At the SevenNet-l3i5 (machine-learned potential) level, hafnium chromium nitride (Hf₄Cr₃N₇) in C2/m, monoclinic shows a lowest optical phonon at the zone centre (negative if imaginary) of -83.32 cm⁻¹.
According to DFT (PBEsol), Al₄PSb₂As in Pmm2, orthorhombic (under 8 GPa) has a lowest optical phonon at the zone centre (negative if imaginary) of 47.95 cm⁻¹.